Computed values

Q: What does r²SCAN give for Ca6IrPt (space group P-31c)?
A: The unscreened plasma energy of free electrons is 2.30 eV, the lowest plasmon is 9.92 eV, the plasmonic quality −ε1/ε2 at 633 nm is 0.69, the sunlight absorbed by an opaque piece is 41 %, the daylight through a 10 nm film is 49 % and the width of hyperbolic range is 0.00 eV.